First-principles data

RuRh in R-3m by DFT-PBEsol → N(E) within ~0.4 eV of EF 1.066 states/eV per atom
Ti2CN in R-3m, neutral N antisite on the C site (N_C), 28-atom cell by DFT-PBEsol → N(E) within ~0.4 eV of EF 0.321 states/eV per atom
Al4Zr2C5 in R-3m, neutral Zr vacancy (V_Zr), 33-atom cell by DFT-PBEsol → N(E) within ~0.4 eV of EF 0.344 states/eV per atom
BaSrCuWO6 in I-4 by DFT-PBE (remark: doubtful: the average over energy may be far from the value at the Fermi level itself, and can even change the other way) → N(E) within ~0.4 eV of EF 0.119 states/eV per atom, spin polarization near the Fermi level -23.61 %
BaPtP in P2_13 by DFT-r2SCAN → N(E) within ~0.4 eV of EF 0.369 states/eV per atom
ZrTa4C5 in I4/m, Ge atom occupying a C lattice site (Ge_C) (next to 4 Ta and 2 Zr), 1 in 15 by DFT-PBEsol → N(E) within ~0.4 eV of EF 0.319 states/eV per atom
Li2RhPtGa4 in R-3m, Pd atom occupying a Rh lattice site (Pd_Rh), under +2% of biaxial strain in the (0001) plane ({111} on the underlying cubic axes), 14.3% Pd by DFT-r2SCAN → N(E) within ~0.4 eV of EF 0.313 states/eV per atom
fcc Cu, Ni at a substitutional site (Ni_Cu), 1 in 27 by DFT-PBEsol → N(E) within ~0.4 eV of EF 0.323 states/eV per atom